Computed values

| formula | space group | method | result |
|---|---|---|---|
| AuInBi | R-3m | r2SCAN+rVV10 | elongation of the equilibrium morphology 1.04; degree of flatness of the equilibrium particle shape 1.71; Wulff area fraction of the main facet family 39 %; weighted surface energy of the Wulff shape 0.614 J/m2; energy of formation for a particle 5 nanometres in size -0.004 eV atom⁻¹; sphericity of the Wulff shape 0.88 |
| La2PI2 | P-3m1 | r2SCAN+D4 | formation enthalpy -1.84 eV atom⁻¹ |